substitutional nitrogen (N_O) with additional fluorine near the a-SiO2/a-InGaZnO4 heterointerface, at a depth of 6.5 Å in amorphous InGaZnO4 from interface 1 by HSE06 (remark: one site in one model; the glass itself may hold the carrier; includes a wider rearrangement of the stack; an unsure charge correction; this method missed its lab check) → thermodynamic transition level ε(+6/+4) relative to the valence band maximum of amorphous InGaZnO4 0.22 eV, thermodynamic transition level ε(+4/+3) relative to the valence band maximum of amorphous InGaZnO4 2.12 eV
O_i point defect near the interface of a-HfO2 on a-InGaZnO4, d = 1.1 Å from interface 1 (a-InGaZnO4 side), Hf_1O_1Zn_1 neighbour shell at q = +2, In_2Zn_1 at q = -2 by r²SCAN (remark: one site in one model; a metastable level in HSE06; the glass itself may hold the carrier; includes a wider rearrangement of the stack; the defect moves or rebonds away from this site; not converged with the cell's size; the same calculation in HSE06 missed its lab check) → thermodynamic transition level ε(+2/+1) relative to the valence band maximum of amorphous InGaZnO4 0.49 eV, thermodynamic transition level ε(+2/0) relative to the valence band maximum of amorphous InGaZnO4 0.40 eV, thermodynamic transition level ε(0/-1) relative to the valence band maximum of amorphous InGaZnO4 0.44 eV
O-site N near the a-Al2O3/a-InGaZnO4 interface, at a depth of 6.5 Å in amorphous InGaZnO4 from interface 1 by HISS (remark: one site in one model; the glass itself may hold the carrier; includes a wider rearrangement of the stack; an unsure charge correction; its depth differs with its charge; the same calculation in HSE06 missed its lab check) → thermodynamic transition level ε(+5/+3) relative to the valence band maximum of amorphous InGaZnO4 2.67 eV, thermodynamic transition level ε(+5/+2) relative to the valence band maximum of amorphous InGaZnO4 2.62 eV